First-principles data

With DFT-r2SCAN, we obtain for Cu_i at the Ga core of the vacancy-type Frank partial in GaAs in F-43m (b = 1/3⟨111⟩, ξ = ⟨110⟩, SF plane (111), best core geometry from the search, supercell length 16.0 Å per defect along the line) (remark: not checked against measurements; includes the potential of a charged line, which depends on the cell) a +1/-1 charge-state transition energy at the dislocation core, referenced to the bulk valence band edge of 0.62 eV.

With DFT-r2SCAN, we obtain for O on Si's site at the perfect screw dislocation in Si in Fd-3m (Burgers vector 1/2⟨110⟩, line along ⟨110⟩, core structure: glide set, reconstructed with a double period, one defect per 15.4 Å of line) (remark: not checked against measurements) a Fermi level above the bulk VBM at which the defect in the bulk changes between charge states 0 and -1 of 0.55 eV.

Calculations on C-site Ge impurity at the 30-degree Shockley partial dislocation in C in Fd-3m (Burgers vector 1/6⟨112⟩, line along ⟨110⟩, glide plane (111), core structure: glide set, with its core atoms paired along the line, one defect per 10.1 Å of line) with DFT-r2SCAN (remark: not checked against measurements) yield a 0/-2 charge-state transition energy at the dislocation core, referenced to the bulk valence band edge of 3.61 eV.

Calculations on As_O at an (a+c)-type threading mixed dislocation in ZnO in P63mc (b = (1/3)⟨11-23⟩, u = [0001], gliding on (1-100), lowest-energy core of those found, linear defect density 1/(10.4 Å)) with HSE06 on r2SCAN geometries (remark: not checked against measurements) yield a +2/+1 charge-state transition energy at the dislocation core, referenced to the bulk valence band edge of 1.35 eV.